DFT results

TaAg2Al2Ge (space group I4/mmm) by HSE → DOS near EF (about ±0.4 eV) 0.295 states/eV per atom
Cu4FeAl5 (space group P4/mmm) by GGA-PBEsol → volume per atom 13 Å³ per atom